Computed values

compound, system, functional, remark, Gibbs energy of the reactant complex relative to the separated reactants (25 °C) [kJ/mol], "Gibbs energy of the first transition state relative to the separated reactants (Al-Cl forms, 25 °C) [kJ/mol]", "Gibbs energy of the intermediate relative to the separated reactants (with the bond whole and a new group other than water on the metal, 25 °C) [kJ/mol]", "Gibbs energy of the second transition state relative to the separated reactants (Al-N breaks and H transfer, 25 °C) [kJ/mol]", Gibbs energy of the product complex relative to the separated reactants (25 °C) [kJ/mol]
HCl-induced splitting of Al(OH)F(H₂O)-NHAl(OH)₂(H₂O) (AlN model cluster) at its Al–N bond under aqueous conditions, "3 further explicit waters, etchant at 1 mol/L, its parts already together, a path on which the metal first binds the new group", LC-ωPBE-D3(BJ)/SMD//B3LYP-D4, "this method missed its lab check; includes the metal's uptake of water; the metal may hold too few waters; forms with a further bridge, which can be much lower, were left out", -59.7, -8.4, -41.0, 27.7, -79.6